DFT results

* RhPt8Pd2 in C2/m, (100) slab, 20.3 Å thick: GGA-PBEsol density of states within about 0.2 eV of the Fermi level 1.799 states/eV per atom
* HfTi2GeO8 in Cmmm: HSE onset of strong absorption (10 per μm) 4.634 eV, reflectance at 589 nm 15.00 %, refractive index at 589 nm 2.264, extinction coefficient at 589 nm 0.000, refractive index at 193 nm 1.967, extinction coefficient at 193 nm 0.873
* YNiF5 in C2/c, (100) slab, 8.1 Å thick: GGA-PBEsol (remark: not the ground state) surface energy 0.8 J/m2
* Mo4InGeC2 in P-6m2, (11-20) slab, 7.8 Å thick: GGA-PBEsol surface energy 2.3 J/m2